{"formula": "antipolar orthorhombic (Pbca) HfO2 with Y on 6.25% of the cation sites and compensating vacancies on 1.56% of the O sites", "case": "clamped to the polar phase's (111) plane at +3% biaxial strain, in its own lowest orientation, one quasi-random Hf30Y2O63 cell", "xc": "r²SCAN+rVV10", "mean Bader charge on Y atoms [e]": 2.26, "mean Bader charge on Hf atoms [e]": 2.73, "mean Bader charge on O atoms [e]": -1.37}
{"formula": "Y-W co-doped m-Hf0.5Zr0.5O2 (P21/c), 6.25 cat% Y and 3.12 cat% W", "case": "σ = 0, single SQS configuration, Zr15Hf14Y2WO64", "xc": "r²SCAN+rVV10", "mean Bader charge on Y atoms [e]": 2.24, "mean Bader charge on Hf atoms [e]": 2.72, "mean Bader charge on Zr atoms [e]": 2.68, "mean Bader charge on W atoms [e]": 3.13, "mean Bader charge on O atoms [e]": -1.34}